DFT results

Calculations on an O vacancy in amorphous In-Ga-Zn oxide (In:Ga:Zn = 2:1:1) (mean over sites) with hybrid DFT (HSE06) (remark: a learned potential made the glass; not checked against measurements; the RPA puts such levels lower in energy; some of its traps are shallow in r2SCAN, and may ionise in a larger cell) yield an E_CBM - E(2+/0) of -0.26 eV, an energy of the conduction band minimum relative to the (+2/0) transition level, after any downhill hop at each charge of -0.43 eV and an E_CBM − E(+2/0) with both charge states at the same site of -0.01 eV.